In experiments on unstrained SnTe (NaCl structure, Fm-3m), the density is 6.51 g/cm³. DFT (PBEsol) gives β-stannous telluride (+1% biaxial strain in the (001) plane) a density of 6.479 g/cm³, a mean distance to the nearest neighbour of 3.138 Å, a shortest distance from Sn to its first shell of neighbours of 3.138 Å, a longest distance from Sn to its first shell of neighbours of 3.172 Å and a strain normal to the (001) plane of -0.092 %.